gaseous VOF2 (name: difluorooxovanadium) was studied in binary-encounter-Bethe (BEB) theory on Hartree-Fock orbitals with an ωB97M-V threshold (remark: not checked against measurements; its ionization threshold is unsure; Hartree-Fock's electronic state may differ from DFT's), where its total electron-impact ionization cross section at 100 eV equals 5.81 Å², its total electron-impact ionization cross section at 200 eV equals 5.46 Å², its total electron-impact ionization cross section at 500 eV equals 3.68 Å² and its total electron-impact ionization cross section at 1000 eV equals 2.36 Å².
Within r2SCAN+rVV10, the reaction Si-C + HF → Si-F + H-C of one molecule with one Si-C bond in H-containing amorphous SiBCN (8 at.% H, simulated as Si28B24N54C8H10) (at one 1.9 Å bond picked as typical, with the attacked Si bonded to 3 N and 1 C, and the leaving C to 2 B and 2 Si at angles of 99°, 107° and 119° to the bond, in the product) (remark: the glass is a bond-switching model; other bonds change too; the molecule splits at another bond first) is found to have a Bader charge of the attacked Si of 3.13 e, a Bader charge of the leaving C of -1.98 e, a Bader charge of the molecule's F of -0.88 e and a Bader charge of the transferred H of 0.03 e.
The reaction C4H9S* → C4H9* + S* at a full inhibitor layer of butanethiol (bound by BuSH → C4H9S* + ½ H2; 5.7 per nm²) on bare Ru(0001) slab (1.57 nm² cell) was studied in transition-state theory on optB88-vdW//r2SCAN+rVV10 (remark: r2SCAN+rVV10 missed its lab check on layers' densities and losses), where its Arrhenius activation energy of the forward reaction (250 °C) equals 0.68 eV, its log10 of the rate constant of the forward reaction in s⁻¹ (250 °C) equals 6.5 and its log10 of the forward rate per site in s⁻¹, ignoring the reverse reaction (250 °C) equals 6.5.
the reaction Ta(CH3)(NH)Cl2* + H* → Ta(NH)Cl2* + CH4* on N-terminated ε-TaN(10-11) was studied in RPBE//rev-vdW-DF2 (remark: this method puts whole depositions too far uphill), where its reaction energy (each species adsorbed separately) equals 0.22 eV.
P substituting for Ni at the coincidence interface of NiAl(110) with bcc Ta(110) (substituting on the most compressed Ni site, one solute atom per 0.70 nm², matched at 2:3 surface cells, rotated by 0°, Ta strained by 0.1% and 0.1%) was studied in r²SCAN (remark: not checked against measurements; an idealized interface, with no sites tried inside the Ta), where its segregation energy from a substitutional site in bulk NiAl (negative if bound) equals 0.07 eV.
The antiphase boundary with (110) as its boundary plane in InSb (space group F-43m) (after sliding sideways from the ideal structure, under 2% tensile biaxial strain in the plane) was studied in r²SCAN, where its expansion normal to the fault equals 0.035 Å.
Cl replacing O in ferroelectric orthorhombic ZrO2 (on the 4a site with 3 Zr + 1 O neighbours at a mean 2.23 Å) was studied in HSE06 (remark: the carriers may be the host's own; a further charge may be stable; this method missed its lab check), where its highest stable charge equals 1 e and its lowest stable charge equals -1 e.
A self-supporting film (orientation (111), thickness 0.92 nm) of CoSi2 (space group Fm-3m) (9 atomic layers, both faces Si-terminated and cut 0.77 Å above the next Co layer) was studied in RPBE on rescaled r2SCAN geometries (remark: not checked against measurements), where its excess energy over the bulk crystal (0 K) equals 0.240 eV/atom and its excess energy per nominal surface area (0 K) equals 1.38 J/m².